Simulation summary

In7Te (Fm-3m) (-1.6% uniaxial strain along [111]) was studied in PBEsol (remark: doubtful: the k-mesh, or the interpolation on it, may be too coarse), where its V/N equals 26.5 Å3/atom.
Within r2SCAN, CoCaSb2 (P4/nmm) (at 2 GPa) (remark: doubtful) is found to have a V/N of 22.6 Å3/atom.